First-principles data

| formula | space group | method | remark | E$_{mix}$ (ref. InSe and GaSe, both I4/mcm) [meV per atom] |
|---|---|---|---|---|
| ordered In$_{0.75}$Ga$_{0.25}$Se | No. 97 | r²SCAN+SOC | doubtful: it includes the strain energy of another functional's geometry | 42.40 |